Formula & Case & Method & Remark & Result \\
\hline
amorphous indium gallium zinc oxide with an atomic ratio of In:Ga:Zn = 1:1:4 & O atom (bonded to 1 Ga and 2 Zn at 1.79 to 1.95 Å), melt-quench model no. 6, without defects & r2SCAN with semicore states & such values missed their lab check; a learned potential made the glass & ¹⁷O C_Q 4.80 MHz \\
quartz-type germanium dioxide & interstitial In atom (In$_{\mathrm{i}}$), in the energetically most favorable arrangement on its migration route & PBEsol & a rival form or path lies close; not checked against measurements & lowest principal value of the defect elastic dipole, q = +3, Fermi energy at the valence-band maximum (expansion positive) -2.0 eV; elastic dipole tensor, middle principal component, q = +3, E$_{F}$ at VBM, positive if the defect expands the lattice 3.7 eV; P$_{1}$ in the +3 charge state for E$_{F}$ = E$_{v}$ (elastic dipole principal values ordered P$_{1}$ ≥ P$_{2}$ ≥ P$_{3}$, positive for dilatation of the crystal) 5.0 eV \\